Simulation summary

- α-cristobalite SiO2(101) surface with 4.9 single silanol groups per nm², band of the bend of SiH bonded to two N and O (mixed with the torsion of OH bonded to Si; the lower in wavenumber of 2 such; one mode per cell) at the reacting site after the step Hf-O-H* + SiH(NMe2)3 → Hf-O-SiH(NMe2)2* + HNMe2 (earlier: HfCl4 binds at O-H and loses Cl as HCl, then H2O replaces the grafted group's Cl with OH, releasing HCl (three times)), 1.6 nm² surface cell: r2SCAN+rVV10 (remark: such values missed their lab check in r2SCAN+rVV10; the product may have lower forms) ν̃_harm 799 cm-1